We ran LDA on Ca2MgSbAs (space group Cmc21) and found that its formation energy per atom is -1.02 eV per atom.
When MgHf2Sn (space group P4/mmm) is calculated with PBEsol, the formation energy per atom is -0.21 eV per atom.